With r2SCAN, we obtain for cubic TaFe [Pm3̄m] a number of electrons in occupied 5d states per Ta atom of 4.0, a DOS-weighted average of E − EF over occupied Ta 5d states of -2.81 eV, a number of electrons in occupied 3d states per Fe atom of 6.8 and a DOS-weighted average of E − EF over occupied Fe 3d states of -2.18 eV.
Calculations on orthorhombic YAgO₃ [Pbcm] with r2SCAN yield a number of electrons in occupied 4d states per Y atom of 1.1, a barycentre of the filled part of the Y 4d band referenced to the valence band edge Ev of -2.51 eV, a number of electrons in occupied 4d states per Ag atom of 9.0, a barycentre of the filled part of the Ag 4d band referenced to the valence band edge Ev of -4.03 eV, a number of electrons in occupied 2p states per O atom of 4.9 and a barycentre of the filled part of the O 2p band referenced to the valence band edge Ev of -1.97 eV.
With r2SCAN, we obtain for hexagonal Mg₁₄NiZn [P6̄m2] a number of electrons in occupied 3d states per Ni atom of 9.1, a DOS-weighted average of E − EF over occupied Ni 3d states of -1.25 eV, a number of electrons in occupied 3d states per Zn atom of 10 and a DOS-weighted average of E − EF over occupied Zn 3d states of -7.42 eV.
With r2SCAN, we obtain for tetragonal MgRuZn₂ [P4/mmm] a number of electrons in occupied 4d states per Ru atom of 8.1, a DOS-weighted average of E − EF over occupied Ru 4d states of -2.10 eV, a number of electrons in occupied 3d states per Zn atom of 10 and a DOS-weighted average of E − EF over occupied Zn 3d states of -7.68 eV.